Simulation summary

Calculations on Al4Ga4Ca3 [Immm] with DFT (r2SCAN) yield a reflectivity at 450 nm of 65 %, a reflectivity at 550 nm of 63 %, a reflectivity at 633 nm of 64 % and a reflectivity at 650 nm of 63 %. With DFT (r2SCAN), we obtain for Hg2RhMg2 [I4/mmm] a reflectivity at 450 nm of 63 %, a reflectivity at 550 nm of 68 %, a reflectivity at 633 nm of 69 % and a reflectivity at 650 nm of 71 %. With DFT (r2SCAN), we obtain for La2Ni3Zn2 [C2/m] a reflectivity at 450 nm of 57 %, a reflectivity at 550 nm of 55 %, a reflectivity at 633 nm of 57 % and a reflectivity at 650 nm of 57 %. With DFT (r2SCAN), we obtain for In2Y [I41/amd] a reflectivity at 450 nm of 60 %, a reflectivity at 550 nm of 63 %, a reflectivity at 633 nm of 64 % and a reflectivity at 650 nm of 65 %. Calculations on MgAg2Zn2 [P4/mbm] with DFT (r2SCAN) yield a reflectivity at 450 nm of 79 %, a reflectivity at 550 nm of 77 %, a reflectivity at 633 nm of 76 % and a reflectivity at 650 nm of 76 %. Calculations on Al3Tb2Si2 [C2/m] with DFT (r2SCAN) yield a reflectivity at 450 nm of 58 %, a reflectivity at 550 nm of 56 %, a reflectivity at 633 nm of 56 % and a reflectivity at 650 nm of 56 %. With DFT (r2SCAN), we obtain for Sn2Cu4Ca [I4/mcm] a reflectivity at 450 nm of 55 %, a reflectivity at 550 nm of 54 %, a reflectivity at 633 nm of 51 % and a reflectivity at 650 nm of 50 %. Calculations on BaRhIrCu [R3m] with DFT (r2SCAN) yield a reflectivity at 450 nm of 49 %, a reflectivity at 550 nm of 49 %, a reflectivity at 633 nm of 47 % and a reflectivity at 650 nm of 47 %. Calculations on AuSb3S [P21/m] with r2SCAN+rVV10 yield a reflectivity at 450 nm of 67 %, a reflectivity at 550 nm of 67 %, a reflectivity at 633 nm of 69 % and a reflectivity at 650 nm of 69 %. Calculations on Pd7SrSb2P2 [C2/m] with DFT (r2SCAN) yield a reflectivity at 450 nm of 43 %, a reflectivity at 550 nm of 50 %, a reflectivity at 633 nm of 56 % and a reflectivity at 650 nm of 57 %. With DFT (r2SCAN), we obtain for SnCaGe [P3m1] a reflectivity at 450 nm of 52 %, a reflectivity at 550 nm of 52 %, a reflectivity at 633 nm of 47 % and a reflectivity at 650 nm of 46 %. With DFT (r2SCAN), we obtain for Zn2TiSc [Fm-3m] a reflectivity at 450 nm of 49 %, a reflectivity at 550 nm of 42 %, a reflectivity at 633 nm of 50 % and a reflectivity at 650 nm of 52 %. Calculations on In8AgMg2 [P4/mmm] with DFT (r2SCAN) yield a reflectivity at 450 nm of 88 %, a reflectivity at 550 nm of 87 %, a reflectivity at 633 nm of 87 % and a reflectivity at 650 nm of 87 %. Calculations on Rh4Ba3Si16 [I4/mmm] with DFT (r2SCAN) yield a reflectivity at 450 nm of 49 %, a reflectivity at 550 nm of 49 %, a reflectivity at 633 nm of 53 % and a reflectivity at 650 nm of 54 %. Calculations on Rh5Te8 [P-3m1] with DFT (r2SCAN) yield a reflectivity at 450 nm of 54 %, a reflectivity at 550 nm of 50 %, a reflectivity at 633 nm of 53 % and a reflectivity at 650 nm of 54 %. Calculations on BaMg2ZnGa [I4mm] with DFT (r2SCAN) yield a reflectivity at 450 nm of 56 %, a reflectivity at 550 nm of 62 %, a reflectivity at 633 nm of 62 % and a reflectivity at 650 nm of 61 %.